Formula & Case & Method & Remark & Result \\
\hline
hydroxylated (-111) face of monoclinic-phase HfO2 bearing 2.3 terminal and 2.3 bridging OH groups per square nanometer & C atom (in C2CoNO3; bonded to O and Co; one of 2 alike) of the adsorbed product of the step Co(CO)3(NO) → Co(CO)2(NO)* + CO, surface coverage 0.76 nm⁻² & r2SCAN+rVV10 & the product may have lower forms & bond length C-O 1.15 Å; bond length C-Co 1.78 Å; height above the adsorbate-free surface's top heavy atom 1.2 Å \\
Zn0.67Mg0.33O (wurtzite), Ca content 8.33% of cation sites & stress-free, one Zn28Mg16Ca4O48 SQS, most favourable unconstrained ferroelectric reversal path identified in a cell of 48 f.u. & r2SCAN+rVV10 & not checked against measurements; its saddle is one of uniform reversal & switching barrier 38.2 meV per formula unit \\